DFT results

Within DD-r2SCAN, Hf on Y's site in cubic Y2O3 (space group Ia-3) (on the Y site with 6 O neighbours at a mean 2.28 Å, net spin 1 μB at charge 0 and 0 μB at charge -1, in a metastable form at charge 0) is found to have a generalised configuration coordinate offset ΔQ between the 0 and -1 charge states of 4.63 amu^½ Å and a peak atomic displacement for the 0/-1 charge-state pair of 0.36 Å.
Within DD-r2SCAN, an As–Si defect pair (As(Si)–Siᵢ) in silicon (net spin 0 μB at charge +1 and 1 μB at charge 0) (remark: it has rearranged away from the named sites) is found to have a generalised configuration coordinate offset ΔQ between the +1 and 0 charge states of 7.15 amu^½ Å and a peak atomic displacement for the +1/0 charge-state pair of 0.67 Å.
Within r2SCAN, Al on Ga's site next to Zn on Ga's site in wurtzite GaN (space group P63mc) (net spin 1 μB at charge 0 and 0 μB at charge -1) (remark: depends on the cell's size) is found to have a generalised configuration coordinate offset ΔQ between the 0 and -1 charge states of 0.42 amu^½ Å and a peak atomic displacement for the 0/-1 charge-state pair of 0.02 Å.
Within HSE06, Hf substituting for Si near the interface of orthorhombic-phase Hf₀.₅Zr₀.₅O₂(100) on amorphous SiO₂ (1.0 Å into the amorphous SiO2 from interface 2, at a site bonded to 5 O) (remark: one site in one model; a metastable level; involves a charge at which the stack's own anions bond to each other; this method missed its lab check; includes rebonding) is found to have a mass-weighted structural difference between the equilibrium geometries in charge states +2 and +1 of 9.9 amu^½ Å.
Within HSE06, Re on Mg's site in MgO (space group Fm-3m) (net spin 2 μB at charge +1 and 1 μB at charge 0) is found to have a generalised configuration coordinate offset ΔQ between the +1 and 0 charge states of 1.08 amu^½ Å and a peak atomic displacement for the +1/0 charge-state pair of 0.10 Å.
Within HISS, C on Al's site in α-Al2O3 (space group R-3c) (net spin 1 μB at charge +2 and 0 μB at charge +1) is found to have a generalised configuration coordinate offset ΔQ between the +2 and +1 charge states of 1.66 amu^½ Å and a peak atomic displacement for the +2/+1 charge-state pair of 0.18 Å.
Within HSE06, an N vacancy near the interface of SiO2 on Si3N4 (model 2) (4.9 Å into the amorphous Si3N4 from interface 2, at a site bonded to 3 Si) (remark: one site in one model; the glass itself may hold the carrier; not converged with the cell's size; this method missed its lab check; includes rebonding) is found to have a mass-weighted structural difference between the equilibrium geometries in charge states -1 and -3 of 9.1 amu^½ Å.
Within r2SCAN, As on Si's site next to interstitial H in 4H-SiC (space group P63mc) (on the quasi-cubic site of Si, net spin 0 μB at charge +2 and 1 μB at charge +1, in a metastable form at charge +2) (remark: one charge is never the lowest (negative U); the pair isn't bound at some charges) is found to have a generalised configuration coordinate offset ΔQ between the +2 and +1 charge states of 2.62 amu^½ Å and a peak atomic displacement for the +2/+1 charge-state pair of 1.91 Å.